MnCo$_{5}$Tl$_{6}$ in Cmmm, orthorhombic by r²SCAN (remark: doubtful: it relaxed to a cell whose proportions differ from the given one's by over 8%) -> ΔE$_{f}$ 0.61 eV/atom
TiTaWCo in F$\bar{4}$3m, cubic by r²SCAN -> density of electronic states g(E) within roughly 0.2 eV on either side of the Fermi level 0.420 states/eV per atom, mean Fermi velocity ⟨v$_{F}$⟩ 3.050 10⁵ m/s, G$_{Hill}$ 100.4 GPa, Hill-averaged Young's modulus 261.1 GPa, C11 383.9 GPa, C12 136.1 GPa